Computed values

r2SCAN run on orthorhombic Eu2RhSi3 in Pmm2 finished: shear modulus = 44 GPa, Young's modulus = 111 GPa
r2SCAN run on hexagonal GdNi4B in P6/mmm finished: shear modulus = 82 GPa, Young's modulus = 212 GPa